[DFT-HSE06] rock-salt CaSe (space group Fm3̄m): highest zone-center phonon frequency with LO-TO splitting = 263 cm^-1, Γ-point LO phonon wavenumber = 263 cm^-1 [measured: zone-centre LO phonon 220 cm⁻¹]
[revPBE] KNb₃O₈ (space group Cmcm): highest zone-center phonon frequency with LO-TO splitting = 953 cm^-1
[OFR2] Ta₄AlC₃ MAX phase (remark: the same as without the splitting, since it is a metal in OFR2): highest zone-center phonon frequency with LO-TO splitting = 673 cm^-1
[DFT (LDA)] HoPO4 (space group I41/amd): highest zone-center phonon frequency with LO-TO splitting = 1191 cm^-1
[r²SCAN+rVV10] chalcopyrite ZnSnP₂ (space group I4̄2d): highest zone-center phonon frequency with LO-TO splitting = 364 cm^-1
[r²SCAN+D3] 3C-SiC (space group F-43m): highest zone-center phonon frequency with LO-TO splitting = 990 cm^-1, Γ-point LO phonon wavenumber = 990 cm^-1 [measured: zone-centre LO phonon 972.7 cm⁻¹ (3C, single crystal, 298 K, zero-pressure value of fit to pressure-dependent data, Raman scattering)]
[DFT-PBEsol] perovskite NdGaO₃: highest zone-center phonon frequency with LO-TO splitting = 668 cm^-1
[PBE0] GaP: highest zone-center phonon frequency with LO-TO splitting = 405 cm^-1, Γ-point LO phonon wavenumber = 405 cm^-1 [measured: zone-centre LO phonon 403 cm⁻¹ (300 K, Raman)]